At the DFT (r2SCAN) level, a H_{i} center in orthorhombic TiSi (titanium monosilicide) in Pnma (lowest-energy site, H coordinated by 4 Ti and 4 Si) shows a shortest H-Ti interatomic distance of 1.96 angstrom, a shortest H-Si interatomic distance of 2.41 angstrom and a distance from H to the nearest ideal Ti lattice site of 1.99 angstrom.
At the DFT (r2SCAN) level, H hopping between interstitial positions in orthorhombic TiSi2 (titanium disilicide) in Cmcm (highest TS for 2D diffusion in the (010) plane, H coordination: 1 Ti + 3 Si) shows a shortest H-Ti interatomic distance of 1.76 angstrom, a shortest H-Si interatomic distance of 1.78 angstrom, a distance from H to the nearest ideal Si lattice site of 1.65 angstrom and a jump length of H of 1.69 angstrom.
According to DFT (r2SCAN), hydrogen trapped by the nitrogen vacancy in tetragonal TiAlN2 in I41/amd (3 Ti and 3 Al around the hydrogen atom) has a shortest H-Ti interatomic distance of 2.09 angstrom, a shortest H-Al interatomic distance of 2.15 angstrom and a H–vacancy distance (vacancy on the nearest ideal N site) of 0.06 angstrom.
According to DFT (r2SCAN), hydrogen trapped by the carbon vacancy in tetragonal Ti2CN in I41/amd (H-Ti coordination number 6, one N leaves its site to form the antisite N_C) has a shortest H-Ti interatomic distance of 2.24 angstrom and a H–vacancy distance (vacancy on the nearest ideal N site) of 0.01 angstrom.